Formula & System & Method & Remark & Result \\
\hline
SiO₂(101) surface (α-cristobalite) bearing 4.9 OH/nm² as single silanols & reaction O-SiMe(OMe)2* + O3 → O-Si(OMe)2(OOOMe)* (oxidant's insertion; following O-H* + SiMe(OMe)3 → O-SiMe(OMe)2* + MeOH; the grafted Si is bonded to one O of the surface), 1.63 nm² cell & transition-state theory on HSE06-D3(BJ)//r²SCAN+rVV10 & not checked against measurements; a spin crossing wasn't calculated; one determinant describes ozone poorly; other bonds change too & log10 k (s⁻¹) for barrier crossing from the adsorbed state, 300 °C 0.0; log10 k (s⁻¹) for barrier crossing from the adsorbed state, 400 °C 1.7 \\
β-Si₃N₄(0001) (NH₂: 6.0 nm⁻², NH: 6.0 nm⁻²) & etch step (*N)2(*NH)GeF + HF(g) + H2O(g) → (*N)2GeF2···*NH2 + H2O(g) (HF adding across the Ge-N back bond (to *NH), with H2O as the proton's relay; Ge in place of the reacting Si atom), 1.50 nm² cell & transition-state theory on HSE06-D3(BJ)//r²SCAN+rVV10 & r2SCAN+rVV10 missed its lab check on barriers; a proton is already shared or passed in the adsorbed state & log₁₀ of the surface reaction rate constant k (s⁻¹) from the adsorbed state at 25 °C -6.6 \\
Si(100)-(2×1), with one NH2 and one H on each dimer, and every NH2 on the same side of the row & etch step (*Si)2(*SiH)Si(NH2) + HF(g) + HF(g) → (*Si)2SiF(NH2) + *SiH2 + HF(g) (HF breaking the Si-Si dimer bond, with a second HF as the proton's relay), 1.18 nm² cell & transition-state theory on HSE06-D3(BJ)//r²SCAN+rVV10 & r2SCAN+rVV10 missed its lab check on barriers; a higher saddle may lie on the way; the relay never takes the proton & log₁₀ of the surface reaction rate constant k (s⁻¹) from the adsorbed state at 25 °C -18.7; log₁₀ of the surface reaction rate constant k (s⁻¹) from the adsorbed state at 250 °C -4.4; log₁₀ of the surface reaction rate constant k (s⁻¹) from the adsorbed state at 600 °C 3.4 \\
amorphous HfO₂ with a surface OH density of 6.7 nm⁻² & reaction O-Zr(C5H5)(NMe2)2* + H2O → O-Zr(C5H5)(NMe2)(OH)* + HNMe2 (co-reactant's ligand exchange; following O-H* + ZrCp(NMe2)3 → O-Zr(C5H5)(NMe2)2* + HNMe2; the grafted Zr is bonded to one O and one OH of the surface), 1.19 nm² cell & transition-state theory on rev-vdW-DF2//r²SCAN+rVV10 & r2SCAN+rVV10 missed its lab check on barriers; one patch of a glass that a learned potential made & log10 k for the surface reaction of the adsorbed reactant (k in s⁻¹, 300 °C) 7.5; log10 k for the surface reaction of the adsorbed reactant (k in s⁻¹, 400 °C) 8.1 \\